Computed values

Within GGA-PBEsol, lead substituting for indium (site 1 of 4) in Al<sub>3</sub>In<sub>4</sub>As<sub>6</sub>Sb in Cm (substituted fraction x = 1/12) (remark: doubtful) is found to have a total spin magnetic moment of the cell of 0.323 μB and a largest on-site spin moment of 0.037 μB.

Ruthenium substituting for tungsten in tungstenite (WS<sub>2</sub>) in P6<sub>3</sub>/mmc (substituted fraction x = 1/8) was studied in OFR2 (remark: doubtful: the moment doesn't fit the electron count, so bands are partly filled on this k-mesh), where its total spin magnetic moment of the cell equals 1.25 μB and its largest on-site spin moment equals 0.489 μB.

A neutral phosphorus-on-gallium antisite defect (site 4 of 4) in Ga<sub>6</sub>In<sub>2</sub>P<sub>7</sub>As in Cm (32-atom host supercell) was studied in r2SCAN meta-GGA (remark: doubtful), where its total spin magnetic moment of the cell equals 0.223 μB and its largest on-site spin moment equals 0.029 μB.

Within HSE06 hybrid DFT, antimony substituting for vanadium (site 1 of 2) in V<sub>2</sub>WTaS<sub>8</sub> in Pmm2 (substituted fraction x = 1/4) (remark: doubtful) is found to have a total spin magnetic moment of the cell of 1.363 μB.

A neutral Cd vacancy (site 2 of 4) in Cd2ZnSSe2 in Pm (48-atom cell) was studied in GGA-PBEsol (remark: doubtful: the moment doesn't fit the electron count, so bands are partly filled on this k-mesh), where its total spin magnetic moment of the cell equals 0.677 μB and its largest on-site spin moment equals 0.095 μB.

Within GGA-PBEsol, bismuth substituting for calcium in orthorhombic perovskite TiCaO<sub>3</sub> (dopant: Bi, 12.5%) (remark: doubtful) is found to have a total spin magnetic moment of the cell of 0.158 μB and a largest on-site spin moment of 0.018 μB.

A neutral missing scandium atom (site 1 of 2) in BiSc<sub>2</sub>SbTe<sub>6</sub> in Cm (30-atom host supercell) was studied in SCAN+rVV10 (remark: doubtful: the moment doesn't fit the electron count, so bands are partly filled on this k-mesh), where its total spin magnetic moment of the cell equals 2.777 μB and its largest on-site spin moment equals 0.371 μB.

Lead substituting for antimony in CaSrSb in I4/mmm (substituted fraction x = 1/10) was studied in B1WC, where its total spin magnetic moment of the cell equals 1 μB and its largest on-site spin moment equals 0.027 μB.

Within PBEsol+SOC, a neutral Na vacancy in NaCeSe2 in R-3m (28-atom cell) (remark: doubtful: the moment doesn't fit the electron count, so bands are partly filled on this k-mesh) is found to have a total spin magnetic moment of the cell of 5.622 μB, a largest on-site spin moment of 0.805 μB and a largest single-atom μ<sub>orb</sub> (magnitude) of 0.785 μB.

Within EV93, a neutral missing hydrogen atom (4-fold site) in Na<sub>2</sub>CsH<sub>3</sub> in Immm (30-atom host supercell) is found to have a total spin magnetic moment of the cell of 1.001 μB and a largest on-site spin moment of 0.019 μB.

Within mBJ, a neutral Ga vacancy in InGaAl2N4 in I-4 (32-atom cell) (remark: doubtful: the cell, or its vacuum, may be too small for this result) is found to have a total spin magnetic moment of the cell of 1 μB and a largest on-site spin moment of 0.182 μB.

Within GGA-PBEsol, antimony substituting for tin in TlHSnF<sub>6</sub> in P1 (substituted fraction x = 1/4) is found to have a total spin magnetic moment of the cell of 1 μB and a largest on-site spin moment of 0.173 μB.